rhombohedral GaMnFe2 [R-3m, No. 166] / r2SCAN / volume: 13 Å³/atom